Computed values

Al2 C6 Cl10 N2 S4 (No. 2), -2% strain applied along the [001] axis; r2SCAN+D3(BJ) (remark: doubtful); mean electron mass 2.06 electron masses
O1 Te4 Zn5 (No. 82); DFT-HSE06; computed smallest direct gap 1.512 eV; median energy of the optical transitions 5.294 eV
Bi1 Rh1 Se1 (No. 198), at 3 GPa; DFT-PBEsol; onset of strong absorption (10 per μm) 0.915 eV; reflectance at 589 nm 53.83 %; refractive index at 589 nm 3.993; extinction coefficient at 589 nm 3.109; refractive index at 193 nm 1.535; extinction coefficient at 193 nm 1.702
calcium iridate (No. 182), (0001) in-plane biaxial strain of +1.5%, no out-of-plane cell relaxation; DFT-r2SCAN; density of states within about 0.2 eV of the Fermi level 0.559 states/eV per atom; energy relative to the unstrained cell 4.325 meV/atom; mean in-plane stress, positive in tension 3.190 GPa
Cd3 S2 Se4 Zn3 (No. 156); DFT-PBEsol; density 5.235 g/cm³; mean distance to the nearest neighbour 2.461 Å; lattice constant a 4.073 Å; lattice constant c 20.17 Å; mean distance from the Cd site to its 4 nearest neighbours 2.551 Å
Pb1 Te2 Zn1 (No. 123); MACE-MPA-0 (machine-learned potential); shear modulus (Hill average) 17.25 GPa; Young's modulus (Hill average) 45.23 GPa; elastic constant C11 62.93 GPa; elastic constant C12 35.82 GPa; elastic constant C13 23.04 GPa; elastic constant C33 68.85 GPa
Be2Si2BiAs3 (C2); DFT-r2SCAN; volume 20.8 Å³ per atom
Cu11 Rh1 (No. 12); r2SCAN+rVV10; density of states within about 0.4 eV of the Fermi level 0.370 states/eV per atom
Al1 Cr1 F6 (No. 123), ordered P4/mmm structure with 33% unlike-atom pairs; SevenNet-0 (machine-learned potential); volume 13.4 Å³ per atom
C$_{14}$H$_{14}$B$_{2}$N$_{2}$O$_{12}$Pt (No. 2), at 4.5 GPa; rev-vdW-DF2; computed band gap 1.19 eV
Ge6 Mn1 Ni4 (No. 121); SevenNet-l3i5 (machine-learned potential); bulk modulus 109 GPa
La1 Li1 Mg2 (No. 225); DFT (LDA); density of states within about 0.2 eV of the Fermi level 0.628 states/eV per atom; mean Fermi velocity 3.324 10⁵ m/s